Formula  Space group  Functional  Calculated band gap [eV]
SrZrO2S  P4mm  HSE06  4.20
CN<sub>3</sub>NbTi<sub>3</sub>  No. 160  LDA  0.00